First-principles data

Crystal	Space group	System	Theory	Remark	Result
alpha-alumina	R-3c, no. 167	F_O-Mg_Al associate, charge -1, spin 1/2, about C1 symmetry, nucleus: O with 4 Al at 1.86 to 1.99 Å, 1.9 Å from the atom with the most spin	r2SCAN on HSE06 geometries	this charge is never the stable one; in a test radical the isotropic part was over 25% off the all-electron value	¹⁷O A_iso -64.3 MHz; ¹⁷O anisotropic HFCC A_aniso (A∥ = A_iso + 2A_aniso) -3.08 MHz
polar orthorhombic hafnium oxide	Pca21, no. 29	N_O-Ti_Hf associate, charge 0, spin 1/2, on the O site with 3 Hf at a mean 2.10 Å, about C1 symmetry, nucleus: O with 3 Hf at 2.04 to 2.15 Å, 2.86 Å from the atom with the most spin	r2SCAN on HSE06 geometries	this charge is never the stable one; the electron may be partly the host's own; in a test radical the isotropic part was over 25% off the all-electron value	¹⁷O A_iso -7.63 MHz; ¹⁷O anisotropic HFCC A_aniso (A∥ = A_iso + 2A_aniso) -3.32 MHz
monoclinic zirconia	-	Al_Zr-Cl_O associate, charge +1, spin 1/2, on the O site with 3 Zr at a mean 2.09 Å, about C1 symmetry, nucleus: O with 4 Zr at 2.14 to 2.41 Å, 2.51 Å from the atom with the most spin	DFT-HSE06	this charge is never the stable one	¹⁷O A_iso -6.71 MHz; ¹⁷O anisotropic HFCC A_aniso (A∥ = A_iso + 2A_aniso) -4.90 MHz; e²qQ/h for ¹⁷O -1.00 MHz; asymmetry parameter of the electric-field-gradient (EFG) tensor 0.86; spin density integrated over the atom's Voronoi cell 0.025 electrons; s-orbital spin population in the atom's PAW sphere 0.001 electrons
ordered Hf0.5Zr0.5O2	Pc, no. 7	Mg_Hf-V_O associate, polar orthorhombic phase, Hf and Zr in alternate (001) planes, charge +1, spin 1/2, on the O site with 2 Hf and 1 Zr at a mean 2.11 Å, about C1 symmetry, nucleus: O with 1 Hf at 2.09 Å and 2 Zr at 2.09 to 2.15 Å, 2.62 Å from the atom with the most spin	DD-PBE0 on HSE06 geometries	this charge is never the stable one	¹⁷O A_iso -5.54 MHz; ¹⁷O anisotropic HFCC A_aniso (A∥ = A_iso + 2A_aniso) -5.71 MHz; e²qQ/h for ¹⁷O 1.04 MHz; spin density integrated over the atom's Voronoi cell 0.030 electrons